First-principles data

r²SCAN+rVV10 gives the (110) facet of WAlO$_{4}$ [#12] (14.5-Å-thick slab) an E$_{vac}$ − E$_{VBM}$ of 5.62 eV. optB86b-vdW predicts that the (100) facet of ordered In$_{0.2}$Al$_{0.8}$P$_{0.4}$As$_{0.6}$ [#44] (8.0-Å-thick slab) has an E$_{vac}$ − E$_{VBM}$ of 5.29 eV. DFT-r2SCAN gives the (100) facet of CuCd$_{2}$InS$_{4}$ [#121] (14.1-Å-thick slab) an E$_{vac}$ − E$_{VBM}$ of 5.06 eV. DFT-r2SCAN predicts that the (010) facet of HfSiC$_{2}$ [#26] (18.6-Å-thick slab) has an E$_{vac}$ − E$_{VBM}$ of 3.65 eV.